Calculated properties

Within optB88-vdW, a sheet of RuI3 in R-3 (5 layers) is found to have a work function of 5.5 eV.
Within r2SCAN meta-GGA, rhombohedral Ba2 Ni1 Zn1(11-20) in R3m, no. 160 (thickness t = 6.5 Å) is found to have a work function of 2.5 eV.
Within r2SCAN+rVV10, an atomically thin sheet of monoclinic Ni1 S3 Sn1 Ti1 in P2_1/m, no. 11 (thickness of 3 layers) is found to have a work function of 4.0 eV.
Within r2SCAN meta-GGA, the (010) surface of CaAu2Zn5 in Immm (11.1 Å film) is found to have a work function of 3.9 eV.
Within r2SCAN meta-GGA, trigonal Al2 Ni1 Pd3 Zr2(11-20) in P3m1, no. 156 (thickness t = 10.5 Å) is found to have a work function of 4.3 eV.
tetragonal Ga2 Rh3 V1(110) in P4/mmm, no. 123 (thickness t = 8.0 Å) was studied in vdW-DF-C09, where its work function equals 4.6 eV.
tetragonal Sb1 Sr1 Y1(001) in I4/mmm, no. 139 (thickness t = 8.6 Å) was studied in DFT-LDA, where its work function equals 0.9 eV.
Within HSE06 hybrid DFT, the (11-20) surface of CaMgAu4In2 in R-3m (7.1 Å film) is found to have a work function of 4.0 eV.
Within HSE12s, rhombohedral C4 Hf2 Ti1 W1(11-20) in R3m, no. 160 (thickness t = 4.7 Å) is found to have a work function of 4.0 eV.
Within HSE06 hybrid DFT, tetragonal Au1 Nb1 Zr2(110) in P4/mmm, no. 123 (thickness t = 9.7 Å) is found to have a work function of 4.1 eV.
A (110) film of TiNbO4 (about 7 Å thick ({100} on the underlying tetragonal axes), with S for the outermost O) was studied in DFT (PBEsol), where its work function equals 5.6 eV.
Within DFT (PBEsol), tetragonal In1 La6 Zn1(100) in I4/mmm, no. 139 (thickness t = 5.3 Å) is found to have a work function of 3.1 eV.